1. β-gallium oxide, germanium–zinc defect pair (Ge_Ga–Zn_Ga), charge +1, spin 1/2, on the Ga site with 4 O at a mean 1.84 Å and the Ga site with 4 O at a mean 1.84 Å, about C1 symmetry, nucleus: Ga with 4 O at 1.82 to 1.87 Å, 3.23 Å from the atom with the most spin: hybrid DFT (HSE06) (remark: the isotropic part lacks core polarization) principal ⁶⁹Ga hyperfine value (smallest in size) -24.7 MHz, principal ⁶⁹Ga hyperfine value (middle in size) -26.2 MHz, principal ⁶⁹Ga hyperfine value (largest in size) -26.6 MHz